Simulation summary

According to binary-encounter-Bethe (BEB) theory on G0W0 levels//ωB97X-D3(BJ), gaseous HfCl2Br (name: bromodichlorohafnium) (remark: not checked against measurements) has an electron-impact ionization rate coefficient (Maxwellian electrons, kT = 2 eV) of 5.2e-16 m³/s, an electron-impact ionization rate coefficient (Maxwellian electrons, kT = 3 eV) of 4e-15 m³/s, an electron-impact ionization rate coefficient (Maxwellian electrons, kT = 5 eV) of 2.5e-14 m³/s and an electron-impact ionization rate coefficient (Maxwellian electrons, kT = 10 eV) of 1.2e-13 m³/s.
According to r²SCAN ΔSCF on r²SCAN+rVV10 geometries, a Mo atom (in F6Mo; bonded to 6 F, and to Ge of the surface) of reacted MoF6 (split into F5Mo (on Ge) and F (on Si)) on OH/H-terminated Si0.5Ge0.5(100) (OH on Si and H on Ge of each dimer, alternating sides along the row) (adsorbed at a surface density of 0.82 × 10¹⁴ per cm²) (remark: not checked against measurements; one random arrangement of the alloy; other products may be lower; less sure, as electrons probably drifted into a level that the hole pulls down; functionals disagree widely; less sure for a transition metal in a compound) has a core-level Mo 3d5/2 binding-energy shift (relative to Mo bonded to 6 F in gaseous MoF6) of -7.61 eV and a final-state (screening) part of the Mo 3d5/2 shift (relative to Mo bonded to 6 F in gaseous MoF6) of -4.49 eV.
According to optB86b-vdW, a bilayer of WSiGeN4 (N-Ge-N-W-N-Si-N from the bottom) on MoSi2N4 midway between AbBcBbA BaAcAaB and AbBcBbA CbBaBbC stacking (stacking written from the bottom layer up, anion sites capitalized, lattice mismatch fully accommodated by strain) (remark: not checked against measurements) has an energy relative to AbBcBbA BaAcAaB stacking of 30.30 meV per unit cell, an interlayer spacing between the facing atomic planes of 3.026 Å and an electrostatic potential step (vacuum above minus below) of 552.1 mV.
At the r²SCAN+rVV10 level, one N2 molecule in a-GeS2 (bottleneck geometry for a single cell: centre to nearest atom of the empty glass 2.45 Å, shortest guest–glass separation N···S 3.10 Å) (remark: not checked against measurements; a learned potential made the glass; the top is approximate, as no saddle converged) shows a barrier to permeation (highest point of the easiest path through the glass, relative to the free gas) of 0.49 eV, a barrier to diffusion (highest point of the easiest path through the glass, relative to the lowest site) of 0.59 eV and a zero-point correction to the barrier to permeation of 0.03 eV.
At the r²SCAN-D4//ωB97X-D3(BJ) level, BCl2OH + H2O → BCl(OH)2 + HCl (gas-phase protonolysis) shows a reaction enthalpy at 298 K of -50.7 kJ/mol.
According to BEEF-vdW on rescaled rev-vdW-DF2 geometries, Sc occupying a single Si vacancy 0.6 Å below the δ-Ni2Si(100) surface with Ni termination (unit cell with b < a < c) (remark: the same calculation in rev-vdW-DF2 missed its lab check on pure metals; the clean slab may be magnetic) has a substitution energy (Sc taken from solid Sc, Si returned to solid Si) of 0.61 eV.
According to ωB97M-V//ωB97X-D3(BJ), the gas-phase ligand-exchange reaction Ni(acac)2 + SiCl4 → Ni(acac)Cl + SiCl3OC(CH3)(CHC(CH3)(O)) (acac: acetylacetonate) (remark: not checked against measurements; a ground state's spin is unsure) has a reaction enthalpy at 298 K of 46.1 kJ/mol, a Gibbs energy of reaction at 100 °C and 1 bar of 38.7 kJ/mol, a Gibbs energy of reaction at 200 °C and 1 bar of 37.0 kJ/mol, a Gibbs energy of reaction at 300 °C and 1 bar of 35.4 kJ/mol and a Gibbs energy of reaction at 400 °C and 1 bar of 33.8 kJ/mol.
At the r2SCAN meta-GGA level, Nb on Zr's site next to Si on Zr's site in monoclinic ZrO2 [P21/c] (charge 0, C1 symmetry, local vibrational mode: the highest of 2, mainly a stretch of O-Si) (remark: its lab check passed, but had no case like this) shows a harmonic wavenumber of 947 cm-1, a harmonic wavenumber (³⁰Si in place of ²⁸Si at the defect's Si) of 941 cm-1 and a harmonic wavenumber (¹⁸O in place of ¹⁶O at an O 1.64 Å from the defect's Si) of 909 cm-1.
According to B3LYP-D4/C-PCM, the first transition state in the aqueous cleavage of the Si-O bond of Si(OSiH3)F2-OSiH3 (a cluster model of SiO2) by H3PO4 (6 further explicit waters, etchant at 1 mol/L, associative path; at this point: Si-O forms and 2 H transfers) has a Si-O distance (bond to the leaving group) of 1.627 Å, a magnitude of the imaginary frequency of 141 cm-1, a Si-O distance (forming bond) of 2.278 Å and an angle between the forming bond and the bond to the leaving group of 81 degrees.
At the r²SCAN+rVV10 level, the band of the bend of CH bonded to two C and Mo (mixed with the C-C stretch of CH bonded to two C and Mo; bend of CH bonded to two C and two Mo; the higher in wavenumber of 2 such; one mode per cell) at the reacting site before the step C5H5* → C5H4* + H* (earlier: Cp is adsorbed alone) on uncovered (110) face of molybdenum (lateral cell size 1.1 nm²) (remark: such values missed their lab check in r2SCAN+rVV10) shows a harmonic wavenumber of 1353 cm-1.
According to HSE06 hybrid DFT, B on Si's site next to N on O's site in α-quartz SiO2 [P3221] (in its lowest form at each charge) (remark: the spin is unsure; not checked against measurements) has a transition level above valence band (0/-1) of 3.43 eV, a pressure coefficient of the transition level's height above the valence band (0/-1) of -29 meV/GPa and a pressure coefficient of the transition level's depth below the conduction band (0/-1) of 134 meV/GPa.
According to HSE06 on r²SCAN geometries, an O atom (bonded to 3 Ga at 1.84 to 1.87 Å) in amorphous gallium-zinc oxide (5:1 Ga:Zn) (quenched, defect-free, sample ID 6) (remark: such values missed their lab check; a learned potential made the glass) has a quadrupole coupling C_Q of ¹⁷O of 5.56 MHz.
According to LDA + Kubo-Greenwood on PBEsol geometries, Cu randomly substituted for Ta in cubic tantalum [Im-3m] (mean over directions with stationary atoms, 6.0 defects for every 100 sites of the host lattice) has a residual resistivity of 26.7 μΩ cm and a residual resistivity per defect concentration of 4.5 μΩ cm per % of sites.
At the HSE06 on r²SCAN geometries level, an O atom (bonded to 3 In and 1 Ga; 3.26 Å from the defect) at an O vacancy (charge 0; the missing O was bonded to 2 In and 1 Ga; nearest metals In at 1.3 Å, In at 1.9 Å, Ga at 2.6 Å, Zn at 3.1 Å and In at 3.9 Å) in a-In–Ga–Zn–O with cation ratio In:Ga:Zn = 4:1:1 (remark: such values missed their lab check; a learned potential made the glass) shows a quadrupole coupling C_Q of ¹⁷O of -1.87 MHz.
According to transition-state theory on rev-vdW-DF2//r²SCAN+rVV10, the reaction P (second layer) + Ge (top layer) → P (top layer) + Ge (second layer) (direct exchange between the top two layers; the two bonded atoms swap places directly, with no adatom or vacancy to help) on clean (001) surface of germanium with 2×1 periodicity (2.56 nm² slab cell) (remark: not checked against measurements; its electronic state is in doubt; the reference surface relaxed to a lower form) has a log10 of the rate constant of crossing the barrier in s⁻¹ (300 °C) of 1.9, a log10 of the rate constant of crossing the barrier in s⁻¹ (400 °C) of 3.6 and a log10 of the rate constant of crossing the barrier in s⁻¹ (500 °C) of 4.9.
According to r2SCAN meta-GGA, a Ga atom (bonded to 4 O; 2.67 Å from the defect) at an O vacancy holding one H (charge -1; as H on metal; the missing O was bonded to 1 In and 2 Ga; nearest metals Ga at 1.6 Å, Ga at 2.0 Å, In at 2.2 Å, Ga at 3.3 Å and Ga at 3.3 Å) in amorphous indium-gallium oxide (1:5 In:Ga) (remark: not checked against measurements; a learned potential made the glass; metals trap two of the electrons, and in HSE06 such forms are almost never as stable as charge +1; without the cell's charged background, about 0.2 eV higher per unit of positive charge; with the core hole its sign may differ) has an initial-state Ga 1s binding-energy shift (relative to its element's mean in the defect-free film) of 0.12 eV and an initial-state Ga 1s binding-energy shift (relative to the same atom without the defect) of -0.10 eV.
At the r²SCAN ΔSCF on r²SCAN+rVV10 geometries level, a B atom (bonded to 3 O of the surface) of the adsorbed product of the step O-H* + (O)2BCl* → (O)3B* + HCl (earlier: BCl3 binds at O-H and loses Cl as HCl, then the grafted group loses Cl as HCl to another O-H) on hydroxylated α-Al2O3(0001), with 15.3 bridging OH per nm² (coverage 0.73 per nm²) (remark: its lab check passed, but had no case like this; the product may have lower forms) shows a core-level B 1s binding energy (from the vacuum level of the adsorbate-free surface, calibrated to one measured line) of 196.24 eV.
According to r²SCAN-D4//ωB97X-D3(BJ), the pre-reaction complex of the gas-phase oxidative addition Pt(PF3)3 + CH3CH2I → Pt(C2H5)I(PF3)3 (S = 0) (remark: not checked against measurements) has an enthalpy at 298 K relative to the separated reactants of -50.0 kJ/mol.
According to r2SCAN meta-GGA, a free-standing 0.7 nm thick (01-11) film of Ta2N [P-3m1] (9 atomic layers, both faces Ta-terminated and cut 0.18 Å above the next N layer, 300 K, current along [11-2-3]) (remark: not checked against measurements) has a ballistic conductance per width (Fermi level shifted by -0.2 eV) of 4.24 G₀/nm, a ballistic conductance per width (Fermi level shifted by -0.1 eV) of 4.67 G₀/nm, a ballistic conductance per width (Fermi level shifted by +0.1 eV) of 4.28 G₀/nm and a ballistic conductance per width (Fermi level shifted by +0.2 eV) of 4.29 G₀/nm.
According to HSE06 hybrid DFT, substitutional F on the S site in a freestanding puckered SnS monolayer (remark: one charge is never the lowest in HSE06 (negative U); such values missed their lab check) has a transition level above valence band (+1/0) of 1.69 eV, a transition level below conduction band (+1/0) of 0.55 eV, a transition level relative to the vacuum level (+1/0) of -3.53 eV, a transition level above valence band (0/-1) of 1.47 eV, a transition level below conduction band (0/-1) of 0.76 eV and a transition level relative to the vacuum level (0/-1) of -3.74 eV.
At the RPBE on r²SCAN geometries level, gold interstitial in amorphous WN (largest-void insertion with ionic relaxation, mean of the per-site values) (remark: the same calculation in r2SCAN missed its lab check; a learned potential made the glass; an estimate, as the glass settled further at some sites; some hops end in hardly any well; single hops understate the barrier to diffusion) shows a solution energy at the easiest hop's saddle (against bulk Au) of 3.02 eV.
According to ωB97X-V, the transition state of the gas-phase reaction MoO2(acac)2 + cyclo[NHSiH2NHSiH2] → MoO2(NHSiH2NHSiH2OC(CH3)(CHC(O)(CH3)))(acac) (singlet path; second reactant: a molecular model of a silazane ring of two Si; surface modeled: silicon nitride; acac: acetylacetonate) (remark: another of the model's groups binds in the highest saddle, which may lie too low) has a magnitude of the imaginary frequency of 60 cm-1, a O-H distance (additional bond between the two reactants) of 1.74 Å, a O-H Mayer bond order (additional bond between the two reactants) of 0.14 and a total Hirshfeld charge on the first reactant's atoms of 0.04 e.
According to PBEsol on HSE06 geometries, C_O–Zr_Hf in monoclinic hafnia (charge +1, spin 1/2, on the O site with 3 Hf at a mean 2.08 Å, about C1 symmetry, nucleus: Hf with 7 O at 2.04 to 2.24 Å, 3.14 Å from the atom with the most spin) (remark: the isotropic part lacks core polarization) has an isotropic ¹⁷⁷Hf hyperfine coupling a of 30.9 MHz and an axial ¹⁷⁷Hf hyperfine coupling b (A∥ = a + 2b) of 2.16 MHz.
According to DFT-LDA, monoclinic (P21/c) ZrO2 with C on 1.56% of the anion sites and compensating vacancies on 1.56% of the O sites (stress-free, Zr32CO62 cell) has a mean static permittivity (at fixed strain) of 19.4, a lowest principal static permittivity (at fixed strain) of 16.5, a middle principal static permittivity (at fixed strain) of 20.3 and a highest principal static permittivity (at fixed strain) of 21.5.
According to DD-r²SCAN, B_C–V_Si in 4H-silicon carbide [P6_3mc] (at the hexagonal Si site and the quasi-cubic C site, total magnetic moment 1 μB (charge +2) and 0 μB (charge +1), metastable state of charge +1) (remark: it has rearranged away from the named sites; a lower state was found; one charge is never the lowest (negative U); the same atoms are lower as another defect) has a mass-weighted displacement ΔQ between the charge states (+2/+1) of 0.90 amu^½ Å and a largest displacement of an atom between the charge states (+2/+1) of 0.09 Å.
According to ωB97M-V/C-PCM//B3LYP-D4, the oxidation of the Ge-Si bond in the SiGe cluster model Ge(SiH3)(OH)F-SiH3 by aqueous peracetic acid (stepwise oxidation mechanism, 3 additional explicit waters, etchant concentration 1 mol/L) (remark: this method missed its lab check) has a Gibbs energy of the reactant complex relative to the separated reactants (25 °C) of 26.6 kJ/mol, a Gibbs energy of the first transition state relative to the separated reactants (Si-O forms and 3 H transfers, 25 °C) of 78.7 kJ/mol, a Gibbs energy of the intermediate relative to the separated reactants (with the bond whole, 25 °C) of 43.2 kJ/mol, a Gibbs energy of the second transition state relative to the separated reactants (Ge-O forms, Ge-Si breaks, O-O breaks and 2 H transfers, 25 °C) of 75.0 kJ/mol and a Gibbs energy of the product complex relative to the separated reactants (25 °C) of -446.4 kJ/mol.
According to RPBE on r²SCAN+rVV10 geometries, an orthorhombic (Pca2_1) Hf0.5Zr0.5O2(001) ferroelectric capacitor with Mo(110) electrodes at zero bias (8 cation planes thick, ordered alloy, bcc Mo strained to fit the film, abrupt single-domain model, polarization counted from cubic fluorite, with Al in place of the metal of the electrode's first plane at its top interface, at the bottom electrode) (remark: the same calculation in r2SCAN+rVV10 missed its lab check; an electrode reconstructed; includes any change in the interface's bonding) has a change in the electron barrier on polarization switching (pointing away from the electrode minus toward it) of -0.03 eV.
According to r2SCAN meta-GGA, a Ga atom (bonded to 4 O; 3.16 Å from the defect) at an O vacancy holding one H (charge +1; as H on metal; the missing O was bonded to 1 In, 1 Ga and 2 Zn; nearest metals Ga at 1.8 Å, Zn at 2.0 Å, In at 2.5 Å, Zn at 2.6 Å and Ga at 3.2 Å) in a-In–Ga–Zn–O with cation ratio In:Ga:Zn = 1:1:4 (remark: not checked against measurements; a learned potential made the glass; without the cell's charged background, about 0.2 eV higher per unit of positive charge; with the core hole its sign may differ) has an initial-state Ga 1s binding-energy shift (relative to its element's mean in the defect-free film) of -0.22 eV and an initial-state Ga 1s binding-energy shift (relative to the same atom without the defect) of 0.10 eV.
At the HSE06 hybrid DFT level, a C vacancy near the interface of SiO2 on 4H-SiC(1-100) (5.6 Å into the 4H-SiC from interface 2, at a site bonded to 4 Si) (remark: one site in one model; this method missed its lab check; includes rebonding) shows a vertical level above valence band of 4H-SiC (charge -1 to -2) of 3.45 eV, a relaxation energy after the vertical transition (charge -1 to -2) of 0.69 eV, a vertical level above valence band of 4H-SiC (charge -2 to -1) of 2.16 eV, a relaxation energy after the vertical transition (charge -2 to -1) of 0.61 eV and a mass-weighted displacement ΔQ between the charge states (-1/-2) of 3.1 amu^½ Å.
At the HSE06-D3(BJ)//r²SCAN+rVV10 level, the etch step *Zn + *OH + HF(g) + NH3(g) → *Zn-F + H2O(g) + NH3(g) (HF turning OH into H2O, with NH3 as the proton's relay) on hydroxylated wurtzite ZnO(0001), with 5.6 bridging OH per nm² (1.08 nm² cell) (remark: not checked against measurements; the polar slab has an unscreened field) shows a co-adsorption energy of both molecules before reaction (negative if bound) of -1.09 eV, a reaction energy (from the separated reactants to the separated products) of -0.27 eV, a reaction energy (from the separated reactants to the separated products, at the best site found) of -0.48 eV and a reaction energy (from the separated reactants to the adsorbed products, before desorption) of -2.20 eV.
At the r2SCAN meta-GGA level, Be_In–Si_In in indium phosphide (charge 0, Cs symmetry, local vibrational mode: the 8th highest of 12 found about its light atoms, in a phonon gap) (remark: further local modes may be missing; the cell may be too small) shows a share of the mode's kinetic energy (on a P 2.31 Å from the defect's Be) of 0.27, a share of the mode's kinetic energy (on the defect's Be) of 0.17, a share of the mode's kinetic energy (on a P 2.33 Å from the defect's Si) of 0.15, a share of the mode's kinetic energy (on a P 2.34 Å from the defect's Si) of 0.05, a share of the mode's kinetic energy (on a P 2.24 Å from the defect's Be, the higher in share of 2 such) of 0.04 and a share of the mode's kinetic energy (on the defect's Si) of 0.03.
At the r²SCAN with HSE06 band edges level, the point defect Ta_Al in luzonite Ga3AlAs4 (atomically ordered alloy, growth limit most favourable to defect formation, tantalum and aluminum chemical potentials of -0.51 and -0.49 eV, respectively, measured from the elements) (remark: not checked against measurements) shows a formation energy with Fermi level at valence band top (charge +2) of 1.65 eV, a formation energy with Fermi level at valence band top (charge +1) of 1.95 eV, a formation energy with Fermi level at valence band top (charge 0) of 2.62 eV, a formation energy with Fermi level at valence band top (charge -1) of 4.54 eV, a formation energy with Fermi level at valence band top (charge -2) of 6.79 eV and a formation energy with Fermi level in mid gap of 2.62 eV.